Calculated properties

Within r2SCAN+rVV10, C5H9BCl3CuNO3 (Cc) is found to have a formation energy per atom of -0.7 eV atom⁻¹.
C13H7F6N5 (C2/c) was studied in r2SCAN+rVV10 shifted to the HSE06 gap, where its direct optical absorption onset E_onset at 1 μm⁻¹ equals 4.12 eV, its calculated blueshift of the absorption onset from the bandgap equals 0.00 eV, its direct optical absorption onset E_onset at 10 μm⁻¹ equals 4.15 eV, its absorption coefficient at 589 nm from direct transitions equals 0.00 per μm and its photovoltaic efficiency limit of a 0.5 μm film from direct optical transitions equals 0.0 %.